Computed values

| compound | space group | theory | remark | result |
|---|---|---|---|---|
| Ca2CrRuO6 | C2/m | r²SCAN | - | mean local plus induced spin moment per Cr atom 2.65 Bohr magnetons; mean local plus induced spin moment per Ru atom 2.64 Bohr magnetons |
| tetragonal Gd₂Ba₃O₇ | I4/mmm | r²SCAN | - | mean local plus induced spin moment per Gd atom 5.99 Bohr magnetons |
| CaMnN2 | Pnma | r²SCAN | - | mean local plus induced spin moment per Mn atom 1.99 Bohr magnetons |
| hexagonal CuZr₃Y₃Te₂ | P6̄2m | r²SCAN | - | mean local plus induced spin moment per Zr atom 0.15 Bohr magnetons; mean local plus induced spin moment per Cu atom 0.12 Bohr magnetons |
| MnGa2I2Cl6 | C2/m | r2SCAN+U+rVV10 | - | mean local plus induced spin moment per Mn atom 5 Bohr magnetons |
| MgVPt2 | P4/mmm | r²SCAN | - | mean local plus induced spin moment per V atom 1.7 Bohr magnetons |
| monoclinic FeTl₂P₂O₆ | C2/m | r2SCAN+U | - | mean local plus induced spin moment per Fe atom 4 Bohr magnetons |
| trigonal Ru₂YBa₃O₉ | P3̄m1 | r²SCAN | - | mean local plus induced spin moment per Ru atom 2.49 Bohr magnetons |
| triclinic MgCoCl₄·8H₂O | P1̄ | r2SCAN+U+rVV10 | - | mean local plus induced spin moment per Co atom 3 Bohr magnetons |
| Na2Cu(OH)4 | Pna21 | r2SCAN+U | - | mean local plus induced spin moment per Cu atom 1 Bohr magnetons |
| triclinic Fe₂Li₆O₇ | P1̄ | r²SCAN | - | mean local plus induced spin moment per Fe atom 3.76 Bohr magnetons |
| tetragonal VMnMgF₆ | P4₂nm | r2SCAN+U | - | mean local plus induced spin moment per Mn atom 5 Bohr magnetons; mean local plus induced spin moment per V atom 3 Bohr magnetons |
| TlVAsI6 | P312 | r2SCAN+U+rVV10 | - | mean local plus induced spin moment per V atom 3 Bohr magnetons |
| monoclinic NbMnO₃F | P2₁/m | r2SCAN+U | - | mean local plus induced spin moment per Mn atom 5 Bohr magnetons |
| tetragonal GaCo₂Sc | P4/mmm | r²SCAN | With all its spins parallel, the crystal lies 42 meV per spin above this order in r2SCAN, which is far less than in the model. So its spins don't follow the model, and none of these values can be relied on | mean local plus induced spin moment per Co atom 0.76 Bohr magnetons |
| Na2Ru2O7 | C2/m | r²SCAN | - | mean local plus induced spin moment per Ru atom 1.3 Bohr magnetons |
| monoclinic CrMnF₄ | P2₁/c | r2SCAN+U | - | mean local plus induced spin moment per Mn atom 5 Bohr magnetons; mean local plus induced spin moment per Cr atom 4 Bohr magnetons |
| Li2NiCoF6 | R3 | r2SCAN+U | - | mean local plus induced spin moment per Ni atom 2 Bohr magnetons; mean local plus induced spin moment per Co atom 3 Bohr magnetons |
| monoclinic VCa₂BaF₈ | P2/m | r2SCAN+U | - | mean local plus induced spin moment per V atom 3 Bohr magnetons |
| Zr6MnGe2 | P-62m | r²SCAN | - | mean local plus induced spin moment per Mn atom 2.28 Bohr magnetons |
| cubic RuMnV₂ | Fm3̄m | r²SCAN | - | mean local plus induced spin moment per V atom 1.29 Bohr magnetons; mean local plus induced spin moment per Mn atom 2.6 Bohr magnetons |
| rhombohedral VCa₃Br₈ | R3̄m | r2SCAN+U+rVV10 | - | mean local plus induced spin moment per V atom 3 Bohr magnetons |
| cubic RuAlSr₂O₆ | Fm3̄m | r²SCAN | - | mean local plus induced spin moment per Ru atom 2.83 Bohr magnetons |
| orthorhombic Sn₂MnSbO₈ | Cmmm | r2SCAN+U | - | mean local plus induced spin moment per Mn atom 4 Bohr magnetons |
| monoclinic ZrMnSrN₃ | P2₁/m | r²SCAN | - | mean local plus induced spin moment per Mn atom 3.17 Bohr magnetons |
| monoclinic PtAgNa₂O₄ | P2/m | r²SCAN | - | mean local plus induced spin moment per Ag atom 1 Bohr magnetons |
| C4H10Co2Cs2O12P4 | P21/c | r2SCAN+rVV10 | - | mean local plus induced spin moment per Co atom 3 Bohr magnetons |
| tetragonal SnGeVO₆ | P4₂nm | r2SCAN+U | - | mean local plus induced spin moment per V atom 1 Bohr magnetons |
| monoclinic MnNa₂GeO₄ | Pc | r2SCAN+U | - | mean local plus induced spin moment per Mn atom 5 Bohr magnetons |
| cubic Al₁₂V | Im3̄ | r²SCAN | - | mean local plus induced spin moment per V atom 1.58 Bohr magnetons |
| VMn2As | Fm-3m | r²SCAN | may be wrong, to judge by measurements | mean local plus induced spin moment per V atom 2.72 Bohr magnetons; mean local plus induced spin moment per Mn atom 3.49 Bohr magnetons |
| monoclinic MnNa₂S₃ | C2/m | r²SCAN | - | mean local plus induced spin moment per Mn atom 3 Bohr magnetons |